Simulation summary

With r2SCAN+U, we obtain for triclinic VSnTlF₆ [P1] a principal EFG component V_zz at the Tl site of -3.84 ×10²¹ V/m², a η of the EFG at Tl of 0.27, a principal EFG component V_zz at the Sn site of -15.6 ×10²¹ V/m², a η of the EFG at Sn of 0.38, a principal EFG component V_zz at the V site of -8.41 ×10²¹ V/m² and a η of the EFG at V of 0.24.

Calculations on oxide argyrodite Li₆O₅PBr with DFT-r2SCAN yield a B/G of 1.74, a P-wave velocity V_P of 6.46 km s⁻¹, a transverse sound velocity of 3.69 km s⁻¹, a Debye sound velocity v_D of 4.10 km s⁻¹, a Debye temperature θ_D of 550 K and a minimum lattice thermal conductivity of 1.6 W/m-K.

With r2SCAN+U+rVV10 shifted to the HSE06 gap, we obtain for orthorhombic Cr₂O₅ (dichromium pentoxide) [Cmcm] a n_a(589 nm) of 2.24, a n (E ∥ b, λ = 589 nm) of 2.25 and a refractive index n in the crystallographic c direction at λ = 589 nm of 2.32.

With DFT-r2SCAN, we obtain for Sc6FeSb2 [P-62m] a principal EFG component V_zz at the Fe site of 2.20 ×10²¹ V/m², a η of the EFG at Fe of 0.00, a principal EFG component V_zz at the Sb site of -0.28 ×10²¹ V/m², a η of the EFG at Sb of 0.00, a magnitude of the Sb quadrupole coupling constant of 3.70 MHz and a highest Sb NQR frequency of 1.11 MHz.